| compound | symmetry | functional | remark | result |
|---|---|---|---|---|
| Mo(110)/Nb2C(01−11) stack | - | r2SCAN+rVV10 | - | work of separation 4.52 J/m²; work of adhesion (at most twice the metal's surface energy) 4.52 J/m²; contact angle 70.1 degrees; spacing 1.96 Å |
| Cd3 Se1 Te2 | Cc, no. 9 | r2SCAN+rVV10 | - | density 5.73 g/cm³; energy above competing phases 7 meV/atom; cohesive energy 2.52 eV/atom |
| Sc6ON2 | P-3m1 | DFT (r2SCAN) | - | volume 16 Å³/atom |
| P63/mmc Ru(0001) on P42/mnm IrO2(101) | - | r2SCAN+rVV10 | - | work of separation 3.50 J/m²; shortest distance across 1.95 Å; contact potential -0.214 eV |
| InGaAs2(110)/PtSi interface | - | r2SCAN with HSE06 band edges | this method failed a lab check: a barrier's change between two contacts on one III–V crystal; this method failed a lab check: a barrier's change between two nitrides or other such compounds on Si or Ge | electron barrier -0.0453 eV; hole barrier 0.564 eV |
| 2D heterostructure ZrS2/WS2 | - | r2SCAN+rVV10 | - | binding energy 15.7 meV/Å²; spacing 3.38 Å; interface dipole 0.0295 eV |
| ZnS(110)/CoSi interface | - | r2SCAN with HSE06 band edges | this method failed a lab check: a barrier's change between two contacts on one III–V crystal; this method failed a lab check: a barrier's change between two nitrides or other such compounds on Si or Ge | electron barrier 1.41 eV; hole barrier 1.95 eV |
| BaCN2 | R-3c | DFT (r2SCAN) | - | net moment 0.0 μB/atom |